formula & system & functional & remark & result \\
\hline
Ru(acac)3* → Ru(acac)2* + acac* on NH-modified Ru(10$\bar{1}$5) (NH coverage 5.9 nm⁻²) & 1.69 nm² cell, acac: acetylacetonate & harmonic transition-state theory on optB88-vdW//rev-vdW-DF2 & the same calculation in rev-vdW-DF2 missed its lab check on clean surfaces' barriers; the layer rearranges into a higher form than its reference, and a lower one may exist; the search may have missed a lower arrangement of the layer; may be too fast, as any rise to the separated fragments isn't counted & log10 of the rate constant of the forward reaction in s⁻¹ at 200 °C 9.5; log10 of the rate constant of the forward reaction in s⁻¹ at 300 °C 10.1; log10 of the rate constant of the forward reaction in s⁻¹ at 400 °C 10.6; log10 of the unblocked reaction probability per gas-surface encounter at 300 °C (no blocking by the layer) 0.0 \\
CHCHCCHCHCHC_ad → CHCCHCHCHC_ad + CH_ad on NiSi(010) (Ni/Si-term., b < a < c) & - & harmonic transition-state theory on optB88-vdW//rev-vdW-DF2 & the same calculation in rev-vdW-DF2 missed its lab check on barriers; the surface itself rearranges; the barrier may be too low, as DFT didn't follow the whole path & log10 of the rate constant of the forward reaction in s⁻¹ at 200 °C 0.3; log10 of the rate constant of the forward reaction in s⁻¹ at 300 °C 2.6; log10 of the rate constant of the forward reaction in s⁻¹ at 400 °C 4.2; log10 of the site-normalized backward rate constant in s⁻¹ at unit coverages, 300 °C 5.0 \\
MeCp* + O* → cyclo[C(CH$_2$)CHCHCHCH]* + OH* over Ir(100) & - & harmonic transition-state theory on rev-vdW-DF2 & this method missed its lab check on barriers; the barrier may be too low, as DFT didn't follow the whole path & log10 of the forward reaction rate per site in s⁻¹ at unit coverages and 200 °C 6.1; log10 of the forward reaction rate per site in s⁻¹ at unit coverages and 300 °C 7.1; log10 of the forward reaction rate per site in s⁻¹ at unit coverages and 400 °C 7.9; log10 of the site-normalized backward rate constant in s⁻¹ at unit coverages, 300 °C 3.7 \\
HCOOH* dissociation to CHOH* + O* on CH$_2$CHCH$_2$/Mo(110) with 2.7 CH$_2$CHCH$_2$ species/nm² & 1.12 nm² cell & harmonic transition-state theory on optB88-vdW//rev-vdW-DF2 & the same calculation in rev-vdW-DF2 missed its lab check on clean surfaces' barriers & log10 of the rate constant of the forward reaction in s⁻¹ at 200 °C 9.0; log10 of the rate constant of the forward reaction in s⁻¹ at 300 °C 9.7; log10 of the rate constant of the forward reaction in s⁻¹ at 400 °C 10.3 \\
CHCHCHCCHCH* + O* -> CHCHCCHCCH* + OH* on Rh (100) & - & harmonic transition-state theory on rev-vdW-DF2 & this method missed its lab check on barriers & log10 of the forward reaction rate per site in s⁻¹ at unit coverages and 200 °C -2.7; log10 of the forward reaction rate per site in s⁻¹ at unit coverages and 300 °C 0.0; log10 of the forward reaction rate per site in s⁻¹ at unit coverages and 400 °C 1.9; log10 of the site-normalized backward rate constant in s⁻¹ at unit coverages, 300 °C -2.7 \\
cyclo[CCH$_2$CHCHCHCHCH$_2$CH]* → cyclo[CCCH$_2$CHCHCHCHCH$_2$]* + H* on Al/Cu-terminated θ-CuAl$_2$(101) & - & harmonic transition-state theory on optB88-vdW//rev-vdW-DF2 & the same calculation in rev-vdW-DF2 missed its lab check on barriers; the surface itself rearranges & log10 of the rate constant of the forward reaction in s⁻¹ at 200 °C 1.3; log10 of the rate constant of the forward reaction in s⁻¹ at 300 °C 3.7; log10 of the rate constant of the forward reaction in s⁻¹ at 400 °C 5.4 \\
the reaction Al(CH3)2Cl* → Al(CH3)Cl* + CH3* on Al/Co-terminated CoAl(110) precovered with 3.3 PF3 per nm² & 0.91 nm² cell & harmonic transition-state theory on r2SCAN+rVV10//rev-vdW-DF2 & the same calculation in rev-vdW-DF2 missed its lab check on clean surfaces' barriers; an adsorbate has partly split; the slab's lower magnetic state isn't used; may be too fast, as any rise to the separated fragments isn't counted & log10 of the rate constant of the forward reaction in s⁻¹ at 200 °C 9.8; log10 of the rate constant of the forward reaction in s⁻¹ at 300 °C 10.2; log10 of the rate constant of the forward reaction in s⁻¹ at 400 °C 10.4 \\
reaction CO* → C* + O* on Al-terminated NiAl(100) & - & harmonic transition-state theory on RPBE//rev-vdW-DF2 & - & log10 of the rate constant of the forward reaction in s⁻¹ at 200 °C 8.1; log10 of the rate constant of the forward reaction in s⁻¹ at 300 °C 9.0; log10 of the rate constant of the forward reaction in s⁻¹ at 400 °C 9.6; log10 of the site-normalized backward rate constant in s⁻¹ at unit coverages, 300 °C -6.6; reactive sticking coefficient at 300 °C (log10) 0.0 \\
reaction Al(EtCp)Cl2* → Al(EtCp)Cl* + Cl* on Al-terminated Ni2Al3(10-11) & - & harmonic transition-state theory on RPBE//rev-vdW-DF2 & - & log10 of the rate constant of the forward reaction in s⁻¹ at 200 °C 6.9; log10 of the rate constant of the forward reaction in s⁻¹ at 300 °C 7.7; log10 of the rate constant of the forward reaction in s⁻¹ at 400 °C 8.3; log10 of the site-normalized backward rate constant in s⁻¹ at unit coverages, 300 °C 8.2; reactive sticking coefficient at 300 °C (log10) 0.0 \\
acac release from adsorbed SiCl$_3$OC(CH$_3$)(CHC(CH$_3$)(O)) to give adsorbed acac and adsorbed SiCl$_3$ on Sc/Si-terminated ScSi(010) (axes c < a < b) & acac: acetylacetonate & harmonic transition-state theory on rev-vdW-DF2 & this method missed its lab check on barriers; a lower, chelated state may have been missed; the path may rise further; it probably has a faster way to split; only an estimate, as no saddle converged & log10 of the rate constant of the forward reaction in s⁻¹ at 200 °C 11.6; log10 of the rate constant of the forward reaction in s⁻¹ at 300 °C 11.7; log10 of the rate constant of the forward reaction in s⁻¹ at 400 °C 11.8 \\
reaction Cu(Me-amd)* + H* → Cu* + HMe-amd* on Al/Cu-terminated η2-CuAl(001) (axes b < c < a) & HMe-amd: N,N'-dimethylacetamidine, Me-amd: N,N'-dimethylacetamidinate & harmonic transition-state theory on rev-vdW-DF2 & this method missed its lab check on barriers; the saddle is only one stage's, and another may be higher; DFT didn't follow the whole path & log10 of the forward reaction rate per site in s⁻¹ at unit coverages and 200 °C -3.3; log10 of the forward reaction rate per site in s⁻¹ at unit coverages and 300 °C -0.6; log10 of the forward reaction rate per site in s⁻¹ at unit coverages and 400 °C 1.3; log10 of the site-normalized backward rate constant in s⁻¹ at unit coverages, 300 °C 2.3 \\
reaction of adsorbed ZrF4 with adsorbed AlCl2 to adsorbed AlCl2F and adsorbed ZrF3 on Al-terminated D0₂₃-ZrAl3(110) & - & harmonic transition-state theory on optB88-vdW//rev-vdW-DF2 & the same calculation in rev-vdW-DF2 missed its lab check on barriers & log10 of the forward reaction rate per site in s⁻¹ at unit coverages and 200 °C 5.8; log10 of the forward reaction rate per site in s⁻¹ at unit coverages and 300 °C 7.1; log10 of the forward reaction rate per site in s⁻¹ at unit coverages and 400 °C 8.0; log10 of the site-normalized backward rate constant in s⁻¹ at unit coverages, 300 °C 10.8 \\